First-principles data

[HISS + transition-state theory with r2SCAN prefactors] interstitial H in amorphous InGaZnO4 (cooled at 270 K/ps), 168-atom sample no. 6 (remark: a learned potential made the glass; the activation energy is too high, to judge by measurements): trap-limited defect diffusivity at 100 °C as log10(D in cm²/s), E_F at the CBM, trapping in charge state -1 = -21.3